## Mn at the symmetric Σ17 [001] tilt grain boundary with (530) boundary plane in bcc Mo, A = 0.87 nm² per solute
PBEsol results
remark: only its sign in r2SCAN was checked against measurements
ΔW_sep per solute atom (Rice-Wang), solute at the most stable site of either fracture surface, negative for embrittlement: -0.12 eV

## W impurity at the (11-22) symmetric tilt boundary with [1-100] tilt axis in hexagonal close-packed Ru, A = 0.95 nm² per solute
PBEsol results
remark: only its sign in r2SCAN was checked against measurements
ΔW_sep per solute atom (Rice-Wang), solute at the most stable site of either fracture surface, negative for embrittlement: -0.11 eV

## sigma-5 (210)[001] symmetric tilt grain boundary in fcc Ir with B impurity, A = 0.83 nm² per solute
r2SCAN results
remark: only its sign was checked against measurements; the fracture surfaces are metastable
ΔW_sep per solute atom (Rice-Wang), solute at the most stable site of either fracture surface, negative for embrittlement: -0.23 eV
Δ(2γ_int), solute at its most stable site on either fracture surface: -0.04 J m-2

## H at the Σ13 (431)[-111] symmetric tilt grain boundary in fcc Cu, one solute atom per 0.98 nm²
RPBE results
remark: only its sign in r2SCAN was checked against measurements
ΔW_sep per solute atom (Rice-Wang), solute at the most stable site of either fracture surface, negative for embrittlement: -0.50 eV